First-principles data

[r²SCAN+rVV10] pristine RuAl(110) surface, etch step HBr(g) → Br (on 2 Ru) + H (on 2 Ru) (HBr breaking its H-Br bond), 1.00 nm² cell (remark: not checked against measurements; a state may be no true minimum; its electronic state is in doubt; r2SCAN+rVV10's magnetism here may be an artefact): ΔE from the separated reactants to the product = -2.66 eV
[PBEsol on r²SCAN geometries] hafnium mononitride (HfN) (space group No. 225), Si diffusing interstitially (remark: not checked against measurements): barrier to long-range 3D migration = 3.16 eV, highest saddle-point energy along the Si diffusion path relative to bulk Si = 10.68 eV, energy of the true interstitial relative to the lowest-energy configuration, in which it occupies a host site = 3.05 eV, interstitial migration energy Em along a path that never takes a substitutional site = 0.37 eV
[HSE06 ΔSCF on r²SCAN geometries] wurtzite ZnO (space group P63mc), vacancy of O next to a vacancy of Zn, charge 0, atom: Zn with 4 O at 1.89 to 2.02 Å, 3.1 Å from the defect (remark: such values missed their lab check, which had only other elements): Zn 2p core-electron binding energy shift (ΔCEBE) relative to the pristine lattice = -0.51 eV
[rev-vdW-DF2//r²SCAN+rVV10] Ta(NtBu)(NEt2)3 adsorbed on Si(111), with one H on each top Si atom, coverage 0.65 per nm², intact (remark: not checked against measurements): electronic adsorption energy ΔE_ads, exothermic negative = -0.75 eV